Compound  Symmetry  Functional  net magnetization [μ_B/atom]
Na5Li3Nb8O24  R-3, No. 148  DFT-r2SCAN  0.0